Calculated properties

crystal; symmetry; case; theory; a-axis lattice thermal conductivity of a single 100 nm grain [W/(m·K)]; phonon thermal conductivity in the b direction inside one 100 nm grain [W/(m·K)]; c-axis lattice thermal conductivity of a single 100 nm grain [W/(m·K)]
La₄N₂Te₂Se; C2/m; at 300 K; r²SCAN+rVV10; 1.6; 3.6; 1.3